Simulation summary

[PW6B95-D3(BJ)//ωB97X-D3(BJ)] the gas-phase ligand exchange SiH2(OCH3)2 + AlH3 → SiH3OCH3 + AlH2(CH3O) (remark: not checked against measurements): enthalpy of reaction at 298 K = -25.9 kJ mol⁻¹
[PW6B95-D3(BJ)//ωB97X-D3(BJ)] the gas-phase ligand exchange Ta(CH3)3Br2 + Al(CH3)3 → Ta(CH3)4Br + Al(CH3)2Br (remark: not checked against measurements): enthalpy of reaction at 298 K = 21.8 kJ mol⁻¹
[PBE0-D3(BJ)//ωB97X-D3(BJ)] gas-phase reaction SiH₃N(CH₃)₂ + CH₃SH → SiH₂(N(CH₃)₂)(SCH₃) + H₂: enthalpy of reaction at 298 K = -60.1 kJ mol⁻¹
[PW6B95-D3(BJ)//ωB97X-D3(BJ)] ligand redistribution WH₃(O)Cl(g) + SiH₄(g) → WH₄(O)(g) + SiH₃Cl(g) (remark: not checked against measurements): enthalpy of reaction at 298 K = 110.6 kJ mol⁻¹
[PBE0-D3(BJ)//ωB97X-D3(BJ)] the gas-phase ligand exchange HfCl4 + SiF4 → HfCl3F + SiClF3 (remark: not checked against measurements): enthalpy of reaction at 298 K = 31.7 kJ mol⁻¹
[r²SCAN-D4//ωB97X-D3(BJ)] bimolecular gas-phase insertion step GeH₂ + SiF₄ → GeH₂FSiF₃: enthalpy of reaction at 298 K = -77.7 kJ mol⁻¹
[PW6B95-D3(BJ)//ωB97X-D3(BJ)] ligand redistribution SiCl(CH₃)₃(g) + GeH₄(g) → SiHCl(CH₃)₂(g) + GeH₃CH₃(g) (remark: not checked against measurements): enthalpy of reaction at 298 K = 23.8 kJ mol⁻¹
[PW6B95-D3(BJ)//ωB97X-D3(BJ)] ligand redistribution NbBr₅(g) + BCl₃(g) → NbBr₄Cl(g) + BBrCl₂(g) (remark: not checked against measurements): enthalpy of reaction at 298 K = 13.6 kJ mol⁻¹
[ωB97M-V//ωB97X-D3(BJ)] the gas-phase protolysis AlH2Cl + H2 → AlH3 + HCl: enthalpy of reaction at 298 K = 150.8 kJ mol⁻¹, free enthalpy of reaction Δ_rG at 100 °C and 1 bar = 147.0 kJ mol⁻¹, free enthalpy of reaction Δ_rG at 200 °C and 1 bar = 146.2 kJ mol⁻¹, free enthalpy of reaction Δ_rG at 300 °C and 1 bar = 145.6 kJ mol⁻¹, free enthalpy of reaction Δ_rG at 400 °C and 1 bar = 145.2 kJ mol⁻¹
[PBE0-D3(BJ)//ωB97X-D3(BJ)] gas-phase oxidative addition Ru(cod)(CO)2 + SiH2Cl2 → Ru(SiH2Cl)(cod)Cl(CO)2, cod: 1,5-cyclooctadiene (remark: the same calculation in ωB97M-V missed its lab check on transition metals' reaction enthalpies): enthalpy of reaction at 298 K = -99.5 kJ mol⁻¹
[PBE0-D3(BJ)//ωB97X-D3(BJ)] ligand redistribution SiF₃CH₃(g) + Al(CH₃)₃(g) → SiF₂(CH₃)₂(g) + Al(CH₃)₂F(g) (remark: not checked against measurements): enthalpy of reaction at 298 K = -50.2 kJ mol⁻¹
[PBE0-D3(BJ)//ωB97X-D3(BJ)] gas-phase ligand exchange Ir(hfac)(CO)2 + BH3 → IrH(CO)2 + BH2OC(CF3)(CHC(CF3)(O)), hfac: hexafluoroacetylacetonate (remark: not checked against measurements): enthalpy of reaction at 298 K = 23.6 kJ mol⁻¹